First-principles data

Q: What does RPBE give for diffusion of the Co self-interstitial along the Σ9 (221)[1-10] symmetric tilt grain boundary in fluorite CoSi2 (remark: not checked against measurements)?
A: The segregation energy of the defect from the CoSi₂ lattice interior (negative = trapped at the boundary) is -0.05 eV.

Task: estimate the HSE result for vanadium at an interstitial site in zinc-blende SiGe (chemically ordered alloy, total spin moment of 3 μ_B in the +2 charge state and 4 μ_B in the +1 charge state) (remark: such values missed their lab check).
Answer: Franck–Condon shift dFC in charge state +2, from the geometry of charge state +1 0.01 eV, HR factor, q = +2, starting at the q = +1 geometry 0.68, 1D effective phonon energy ħΩ, charge +2, +2/+1 CCD 22 meV, Franck–Condon shift dFC in charge state +1, from the geometry of charge state +2 0.01 eV, HR factor, q = +1, starting at the q = +2 geometry 0.68 and 1D effective phonon energy ħΩ, charge +1, +2/+1 CCD 22 meV

Task: estimate the PBE0-D3(BJ)//ωB97X-D3(BJ) result for the gas-phase dissociative ionization e⁻ + Mo(NtBu)Cl2 → MoCl2 + NtBu⁺ (rearranged) + 2 e⁻ (remark: not checked against measurements).
Answer: thermochemical threshold at 0 K 10.71 eV

Task: estimate the r²SCAN+rVV10//rev-vdW-DF2 result for the reaction CO* → C* + O* on Ru/Si-terminated CsCl-type RuSi(110) (remark: not checked against measurements).
Answer: ΔEr (each adsorbed species calculated separately) 0.80 eV

Q: What does B2GP-PLYP-D3(BJ)//ωB97X-D3(BJ) give for the gas-phase ion-pair formation e⁻ + SiMeF2 → SiMeF⁺ + F⁻ + e⁻ (remark: not checked against measurements)?
A: The thermochemical threshold at 0 K is 10.55 eV.

Task: estimate the RPBE//r²SCAN+rVV10 result for a full inhibitor layer of 1-hexene (bound by BuCHCH2 → C6H11* + ½ H2) on Ru(0001) (clean surface) (4.4 molecules per nm² in a 1.57 nm² surface cell) (remark: r2SCAN+rVV10 missed its lab check on layers' densities and losses; the full layer's count is a toss-up).
Answer: average reaction energy per molecule 0.13 eV and reaction energy of re-inserting the least stable molecule into the layer 0.69 eV

Task: estimate the HSE result for a Ta substitutional in c-Si (charge 0, spin 1/2, about D2d symmetry, nucleus: Ta with 4 Si at 2.51 Å, part of the defect and with the most spin) (remark: transition-metal guests' couplings missed their lab check; much of the isotropic part may be the PAW potential's error; the PAW potential made test molecules' isotropic parts too large; the orbital term is left out, and may be large; the isotropic part lacks core polarization; in a test radical the isotropic part was over 25% off the all-electron value).
Answer: ¹⁸¹Ta hyperfine matrix eigenvalue with the smallest absolute value -44.6 MHz, tantalum-181 hyperfine A-tensor principal value of intermediate magnitude -44.7 MHz and ¹⁸¹Ta hyperfine tensor principal value of largest magnitude -173 MHz

Q: What does r²SCAN+rVV10//rev-vdW-DF2 give for the reaction cyclo[CH2CH2CH2CH2CHCH]* → cyclo[CH2CH2CH2CHCHCH]* + H* on Al-terminated γ-TiAl(110) (remark: the same calculation in rev-vdW-DF2 missed its lab check; the slab's lower magnetic state isn't used)?
A: The transition-state energy relative to the adsorbed reactant is 1.26 eV and the saddle-point energy with respect to the gaseous reactant is 0.67 eV.

Task: estimate the r²SCAN result for fcc Ir(111) surface with one C adatom per surface cell (periodic surface cell of 102 Å²).
Answer: average Ir-C bonding distance, added atoms to substrate atoms 1.93 angstrom

Q: What does HSE06-D3(BJ)//r²SCAN+rVV10 give for the reaction O-H* + AlMe2(OiPr) → O-AlMe2* + iPrOH (AlMe2(OiPr) = isopropoxodimethylaluminium) on amorphous Al₂O₃ surface with an OH density of 7.2 nm⁻² (A = 1.11 nm² per cell) (remark: not checked against measurements; includes a surface proton's move; one patch of a glass that a learned potential made; the slab has a lower form)?
A: The E(adsorbed products) − E(separated reactants) is -2.41 eV, the reaction energy between isolated reactants and isolated products is -1.85 eV and the energy of desorption of the volatile product is 0.56 eV.

Q: What does B3LYP-D4/C-PCM give for the Si–O bond-breaking reaction of Si(OSiH₃)₂(OH)-OSiH₃ (SiO₂ cluster model) in water with NH₂OH as the O-nucleophile (plus 3 explicit H2O, etchant conc. 1 M, proceeding associatively) (remark: this method missed its lab check)?
A: The Gibbs free energy increase at 25 °C between the two points that define the ωB97M-V barrier is 100.4 kJ mol⁻¹.

Task: estimate the HSE result for wurtzite-structure AlN containing 4.17 at.% boron and 4.17 at.% lutetium relative to total cations (unstressed, disorder represented by a single Al₄₄B₂Lu₂N₄₈ quasirandom cell).
Answer: static dielectric tensor component ε11 = ε22 at constant strain (3 ∥ c) 8.23 and low-frequency dielectric constant for E ∥ c, clamped cell 9.55

Task: estimate the r²SCAN+rVV10 result for the reaction O(surface) + 2 HF(g) → 2 F(surface) + H2O(g) on initially bare wurtzite ZnO(10-10) with 0.7 O/nm² each replaced by 2 F (surface area of 1.34 nm² per cell) (remark: not checked against measurements).
Answer: integral reaction energy at this coverage, averaged from zero coverage -1.70 eV

Task: estimate the transition-state theory on r²SCAN+rVV10 result for the reaction Si-CH3 + NH3 → Si-NH2 + CH4 of one molecule with one Si-CH3 bond in a-SiCN:H (39 at.% H, Si₃₆N₂₂C₂₈H₅₄) (scission of one 1.85 Å bond chosen for its low-energy product, with 2 N and 2 C around the attacked silicon and 3 H and 1 Si around the leaving carbon, whose other bonds lie 108°, 110° and 114° from it) (remark: not checked against measurements; the glass is a bond-switching model; no tunnelling or back reaction).
Answer: log10 prefactor (s⁻¹, incl. ZPE term, 25 °C) 13.6, decadic logarithm of the rate coefficient in s⁻¹ for a molecule in the site neighbouring the bond at 400 °C -15.3, log10 of the reaction rate per bond in s⁻¹ at 400 °C, in equilibrium with the gas at 1 bar -20.5, log10 prefactor (s⁻¹, incl. ZPE term, 400 °C) 12.5, decadic logarithm of the rate coefficient in s⁻¹ for a molecule in the site neighbouring the bond at 900 °C -3.8 and log10 of the reaction rate per bond in s⁻¹ at 900 °C, in equilibrium with the gas at 1 bar -9.6

Task: estimate the rev-vdW-DF2 result for the reaction CH3CH(CH3)O* → CH3C(CH3)O* + H* on Si-terminated C49-TiSi2(021) (axes a < c < b) (remark: this method missed its lab check).
Answer: transition-state energy relative to the adsorbed reactant 1.58 eV

Q: What does rev-vdW-DF2 give for an ordered monolayer of the sulfonic acid C8H18O3S (R-SO3H → RSO3* + H*, R = octyl, H* on a surface anion) on clean monoclinic WO₃(001) (grafting density 1.84 molecules/nm², 1 per simulation cell) (remark: not checked against measurements; protons moved, so the layer isn't quite the equation's product)?
A: The reaction energy per molecule relative to the uncoated surface and gas-phase molecules (negative = favorable) is -1.80 eV and the reaction energy per unit area relative to the uncoated surface and gas-phase molecules (negative = favorable) is -3.3 eV/nm².

Task: estimate the HSE06 ΔSCF on r²SCAN+rVV10 geometries result for a surface Hf atom (bonded to 6 O, and to 2 O of the adsorbate; 3.1 Å below the adsorbate-free surface's top heavy atom) beside reacted tBuCOOH (split into C5H9O2 (on Hf) and H (on O)) on amorphous HfO2 with 6.7 OH per nm² (coverage 0.84 per nm²) (remark: its lab check passed, but had no case like this; one small patch, and a learned potential made the glass; other products may be lower; less sure for a transition metal in a compound).
Answer: EB(Hf 4f7/2) − EB(substrate Hf 4f7/2) 0.43 eV

Q: What does rev-vdW-DF2 give for Al(N(CH3)2)2(CH3) adsorbed on Al-terminated Al3Ti(110) (remark: this method missed its lab check)?
A: The binding energy to the surface (negative if bound) is -2.61 eV and the energy of formation from Al(s), CH₄(g), NH₃(g) and H₂(g) is 1.29 eV.

Task: estimate the rev-vdW-DF2 result for SiH₃Cl/c-TaN(100), clean surface, distorted (molecular adsorption, coverage 0.65 nm⁻²) (remark: partly dissociated, with a bond stretched by over 18%; distant slab atoms move, so it may depend on the cell's size; the thin slab distorts; the surface is metastable, as it has a lower form; at best metastable, as a reacted form is lower in r2SCAN+rVV10).
Answer: length of the shortest adsorbate-to-surface Si-Ta bond 2.70 angstrom

Q: What does ωB97M-V//ωB97X-D3(BJ) give for the gas-phase conversion of SiH₂Cl₂ to SiH₃SiH₂Cl via silylation by SiH₄ with release of HCl?
A: The Eckart-barrier tunneling enhancement factor at the highest saddle point at 100 °C is 1.8, the Eckart-barrier tunneling enhancement factor at the highest saddle point at 200 °C is 1.4, the Eckart-barrier tunneling enhancement factor at the highest saddle point at 300 °C is 1.3 and the Eckart-barrier tunneling enhancement factor at the highest saddle point at 400 °C is 1.2.

Task: estimate the r²SCAN result for C [#227] ([100] tensile test at a constant confining pressure of 4 GPa, other stresses relaxed, stress and strain measured from the hydrostatically compressed state) (remark: past the first instability in r2SCAN).
Answer: separation of the neighboring carbon atoms pulled apart most under tensile loading to 32.5% strain 1.734 angstrom, separation of the neighboring carbon atoms pulled apart most under tensile loading to 35% strain 1.753 angstrom, separation of the neighboring carbon atoms pulled apart most under tensile loading to 37.5% strain 1.773 angstrom, separation of the neighboring carbon atoms pulled apart most under tensile loading to 40% strain 1.793 angstrom and separation of the neighboring carbon atoms pulled apart most under tensile loading to 42.5% strain 1.811 angstrom

Q: What does r²SCAN give for an O atom (bonded to 3 In and 1 Zn; to 4 In and 1 Zn without the defect; 2.93 Å from the defect) at interstitial H (charge -1; as a hydroxyl; nearest metals Zn at 2.4 Å, Zn at 2.5 Å, In at 2.7 Å, In at 2.7 Å and In at 3.5 Å) in amorphous In-Zn oxide (In:Zn = 5:1) (remark: such values missed their lab check; a learned potential made the glass; it may ionize in a larger cell; metals trap two of the electrons, and in HSE06 such forms are almost never as stable as charge +1; includes a lasting rearrangement of the glass; the sign means little, as η is near 1)?
A: The ¹⁷O quadrupole coupling C_Q (eQV_zz/h) is 1.22 MHz and the quadrupolar asymmetry parameter ηQ is 0.96.

Task: estimate the r²SCAN result for a hydroxyl's O at interstitial H (charge -1; with two electrons trapped on metals) in amorphous InGaZnO₄ cooled from the melt at 270 K/ps (remark: such values missed their lab check; a learned potential made the glass; some sites may ionize in a larger cell; some sites aren't minima in HSE06; most sites include a lasting rearrangement of the glass; most sites are probably less stable than at charge +1).
Answer: site-averaged magnitude of C_Q for ¹⁷O coordinated to 2 In and 1 Zn (5 sites) 4.97 MHz, site-averaged magnitude of C_Q for ¹⁷O coordinated to 1 In and 1 Ga (3 sites) 6.38 MHz, size of the quadrupole coupling C_Q of ¹⁷O (mean over the 4 sites where it's bonded to 1 In, 1 Ga and 1 Zn) 6.06 MHz and site-averaged magnitude of C_Q for ¹⁷O coordinated to 1 In and 2 Zn (4 sites) 5.67 MHz

Q: What does optB88-vdW//rev-vdW-DF2 give for AlH(CH3)2 adsorbed on Al/Sc-terminated Al3Sc(111) (remark: the same calculation in rev-vdW-DF2 missed its lab check on binding energies; some starts fell apart, so it may be short-lived)?
A: The harmonic-oscillator adsorption free energy at 10 Pa, 200 °C is -0.28 eV, the harmonic-oscillator adsorption free energy at 10 Pa, 300 °C is -0.01 eV and the harmonic-oscillator adsorption free energy at 10 Pa, 400 °C is 0.25 eV.

Q: What does ωB97M-V//ωB97X-D3(BJ) give for gaseous YCl2(OEt) (name: dichloro(ethoxo)yttrium) (remark: not checked against measurements)?
A: The vertical IP is 10.38 eV, the adiabatic ionisation potential (AIP) is 9.52 eV, the VEA is 0.82 eV, the adiabatic electron affinity is 1.00 eV and the anion VDE is 1.19 eV.

Task: estimate the r²SCAN result for the tetragonal P42/nmc phase of HfO₂ with 6.25% Ce on cation sites, the dopants filling neighbouring cation planes one after another, planes normal to the polar phase's c axis (fully relaxed Hf₃₀Ce₂O₆₄ supercell) (remark: not checked against measurements).
Answer: mean electronic dielectric constant 4.89

Task: estimate the r²SCAN+rVV10 result for an unsupported (110) nanosheet of 4 cation layers taken from the Pbcn polymorph of SnO₂ (isostructural with α-PbO₂) (indices in the a, b, c = 4.7, 5.7, 5.2 Å setting, adsorbate-free) (remark: this method missed its lab check).
Answer: bulk-referenced out-of-plane strain between cation planes 1 and 2 (labeled from the surface, two-face average) -0.6 % and bulk-referenced out-of-plane strain between cation planes 2 and 3 (labeled from the surface, two-face average) -0.6 %

Q: What does ωB97M-V//ωB97X-D3(BJ) give for the gas-phase dissociation ScMe2(OH)⁺ → ScMe(OH) + CH3⁺ (remark: not checked against measurements)?
A: The dissociation energy D_0 is 4.55 eV.

Task: estimate the r²SCAN result for an O atom (bonded to 3 In; to 4 In without the defect; 2.94 Å from the defect) at interstitial H (charge -1; as a hydroxyl; nearest metals In at 2.6 Å, In at 2.8 Å, Zn at 2.8 Å, In at 2.9 Å and Zn at 3.0 Å) in amorphous 4:2:3 indium-gallium-zinc oxide (remark: not checked against measurements; a learned potential made the glass; it may ionize in a larger cell; metals trap two of the electrons, and in HSE06 such forms are almost never as stable as charge +1; without the cell's charged background, about 0.2 eV higher per unit of positive charge; with the core hole its sign may differ).
Answer: initial-state oxygen 1s core-electron binding energy minus its mean value in the film without defects -1.00 eV and initial-state ΔBE(O 1s) vs. the same atom without the defect -0.83 eV

Q: What does transition-state theory on optB88-vdW//r²SCAN+rVV10 give for (ethylcyclopentadienyl)(pyrrolyl)ruthenium adsorbed on model SiOCH: methylated a-SiO₂, 2.8 Si-CH₃ nm⁻², 1.4 OH nm⁻² (lateral cell area 1.45 nm², under 10 Pa of gas) (remark: not checked against measurements; one patch of a glass that a learned potential made; the slab may have a lower form)?
A: The log₁₀ of the equilibrium fractional surface coverage of the undissociated molecule at 250 °C, reactions excluded is -2.9.

Q: What does scalar-relativistic ωB97M-V give for a free pair of neutral ruthenium atoms (lowest-lying state found, measured from the free-atom dissociation limit) (remark: not checked against measurements)?
A: The interaction potential at an internuclear distance of 0.7 Å is 929.0 eV, the interaction potential at an internuclear distance of 0.8 Å is 536.6 eV, the interaction potential at an internuclear distance of 0.9 Å is 311.2 eV, the interaction potential at an internuclear distance of 1 Å is 183.7 eV, the interaction potential at an internuclear distance of 1.1 Å is 108.8 eV and the interaction potential at an internuclear distance of 1.2 Å is 63.69 eV.

Q: What does HSE give for an O vacancy near the interface of HfO2/SiO2 on Si0.75Ge0.25(001) strained to Si (0.1 Å into the amorphous SiO2 from interface 1, the upper (001) face of Si0.75Ge0.25 against SiO2, at a site bonded to 2 Si) (remark: one site in one model; this method missed its lab check)?
A: The disproportionation energy U_eff for 2 D^q → D^(q+1) + D^(q−1), q = -1 is -1.62 eV.